Simulation summary

[MACE-MPA-0 (machine-learned potential)] tetragonal Co2Mn (#140): elastic stiffness coefficient c11 = 181.3 GPa, elastic stiffness coefficient c12 = 205.1 GPa, elastic stiffness coefficient c13 = 148.8 GPa, elastic stiffness coefficient c33 = 380.4 GPa, elastic stiffness coefficient c44 = 80.11 GPa
[DFT-PBEsol] tetragonal YSn2 (#141) (remark: doubtful: the cell is unstable against strain in DFT): elastic stiffness coefficient c11 = 91.47 GPa, elastic stiffness coefficient c12 = 47.47 GPa, elastic stiffness coefficient c13 = 38.10 GPa, elastic stiffness coefficient c33 = 105.5 GPa, elastic stiffness coefficient c44 = -26.31 GPa
[MACE-MPA-0 (machine-learned potential)] cubic NiAuAgIn (#216): elastic stiffness coefficient c11 = 112.0 GPa, elastic stiffness coefficient c12 = 115.8 GPa, elastic stiffness coefficient c44 = 48.07 GPa
[MACE-MPA-0 (machine-learned potential)] tetragonal NbGeO4 (#82): elastic stiffness coefficient c11 = 14.57 GPa, elastic stiffness coefficient c12 = -2.78 GPa, elastic stiffness coefficient c13 = 4.19 GPa, elastic stiffness coefficient c33 = 15.04 GPa, elastic stiffness coefficient c44 = -2.40 GPa
[PET-OMat-S (machine-learned potential)] tetragonal Co2NiGe3 (#123): elastic stiffness coefficient c11 = 169.2 GPa, elastic stiffness coefficient c12 = 112.4 GPa, elastic stiffness coefficient c13 = 124.5 GPa, elastic stiffness coefficient c33 = 153.2 GPa, elastic stiffness coefficient c44 = -0.83 GPa
[MACE-MPA-0 (machine-learned potential)] ZrTe3 (P4/nmm): elastic stiffness coefficient c11 = 69.09 GPa, elastic stiffness coefficient c12 = 56.26 GPa, elastic stiffness coefficient c13 = 7.33 GPa, elastic stiffness coefficient c33 = 47.72 GPa, elastic stiffness coefficient c44 = 0.10 GPa
[MACE-MPA-0 (machine-learned potential)] cubic Rb3NbTe4 (#217): elastic stiffness coefficient c11 = 29.71 GPa, elastic stiffness coefficient c12 = 7.05 GPa, elastic stiffness coefficient c44 = -1.50 GPa
[EAM (force field)] tetragonal CoAl2 (#139) (remark: doubtful: it relaxed to a cell whose proportions differ from the given one's by over 8%): elastic stiffness coefficient c11 = 41.93 GPa, elastic stiffness coefficient c12 = 81.02 GPa, elastic stiffness coefficient c13 = 66.77 GPa, elastic stiffness coefficient c33 = 152.9 GPa, elastic stiffness coefficient c44 = 35.65 GPa